ZnPtF6(01-12) covered by CaF2(110) was studied in r2SCAN+rVV10, where its work of separation equals 0.28 J/m², its shortest distance across equals 2.37 Å and its interface dipole equals 0.02 eV.
Within DFT-r2SCAN, largely disordered Tl3Ta on amorphous HfSiO4 (remark: a learned potential made the glass) is found to have a work function of the parted electrode of 3.634 eV and a unrelaxed work of separation of 0.626 J/m².
Within r2SCAN+rVV10, a film of Cu(111) on TaN-ended TaN(0001) (ε-TaN structure) is found to have a work of separation of 2.08 J/m², a work of adhesion (at most twice the metal's surface energy) of 2.08 J/m², a contact angle of 83 degrees and a spacing of 2.02 Å.
the junction between AgTaO3 and BiAlxSc1−xO3 (x = 0.25) (substrate: AgTaO3(001)) was studied in a dielectric-dependent hybrid with spin–orbit coupling (remark: this method failed a lab check: barrier for electrons), where its electron barrier from the first layer into the second equals 0.325 eV.
MgGeP2(001) covered by Sb2Se3(100) was studied in r2SCAN+rVV10, where its work of separation equals 0.77 J/m², its shortest distance across equals 2.31 Å and its interface dipole equals 0.20 eV.
Si(110) contacted by Rh2Si, with H segregation was studied in DFT-r2SCAN, where its interface energy equals 0.23 J/m².
Within r2SCAN+rVV10, ZnGeAs2(100) covered by LaRh(010) is found to have a shortest distance across of 2.46 Å and an interface dipole of -1.57 eV.
Within HSE06 with spin–orbit coupling, In0.625Al0.375As/In0.8125Al0.1875As0.9375Sb0.0625 on In0.0625Ga0.9375Sb(001) is found to have an electron barrier from the first layer into the second of -0.226 eV, a hole barrier from the first layer into the second of -0.045 eV, a computed first layer's gap of 0.745 eV and a computed second layer's gap of 0.474 eV.
Within dielectric-dependent PBE0, the a-La0.9Hf0.1O1.55/Si interface (remark: a learned potential made the glass; this method failed its lab check) is found to have a computed insulator gap of 5.158 eV.
Sc2O3(110) covered by YPt3(110) was studied in r2SCAN+rVV10, where its shortest distance across equals 2.08 Å and its interface dipole equals 1.81 eV.
Within r2SCAN+rVV10 with HSE06 band edges, Ba3SiO5(110) covered by B6O(01-12) is found to have a valence offset (film less substrate) of 1.47 eV and a conduction offset (film less substrate) of -0.67 eV.
Within r2SCAN+rVV10 with HSE06 band edges, Ibam Ba2ZnAs2(010) on P2/c ScNbO4(11-1) is found to have a valence offset (film less substrate) of 3.85 eV and a conduction offset (film less substrate) of -0.17 eV.